First-principles data

bare zinc-blende ZnS(110), surface Zn atom (bonded to 3 S, and to S of the adsorbate; 0.2 Å below the adsorbate-free surface's top heavy atom) beside intact adsorbed EtSH, θ = 0.82 nm⁻² by HSE06 ΔSCF on r2SCAN+rVV10 geometries (remark: its lab check passed, but had no case like this) → ΔEB(Zn 2p3/2) relative to the substrate line -0.13 eV
fluorinated wurtzite ZnO(10-10), with 11.9 F per nm², surface Zn atom (bonded to O and 2 F, and to F of the adsorbate; 0.8 Å below the adsorbate-free surface's top heavy atom) beside reacted F2 (split into 2 × F (on Zn)), coverage 0.75 per nm² by r2SCAN ΔSCF on r2SCAN+rVV10 geometries (remark: its lab check passed, but had no case like this; the surface is metastable, as it has a lower form; other products may be lower) → ΔEB(Zn 2p3/2) relative to the substrate line 0.44 eV, initial-state Zn 2p3/2 chemical shift referenced to the substrate signal -0.53 eV, relaxation contribution to the Zn 2p3/2 chemical shift with respect to the substrate peak 0.97 eV
hydroxyl-covered m-ZrO2(-111) with terminal OH at 2.3/nm², bridging OH at 2.3/nm² and H2O at 2.3/nm², Zn atom (in C2H5Zn; bonded to C, and to 3 O of the surface) of the adsorbed product of the step O-H* + ZnEt2 → O-ZnEt* + C2H6, θ = 0.75 nm⁻² by PBEsol ΔSCF on r2SCAN+rVV10 geometries (remark: not checked against measurements; the product may have lower forms) → Zn 2p3/2 binding energy shift with respect to the Zn atom bonded to 2 C in ZnEt2 vapour -2.30 eV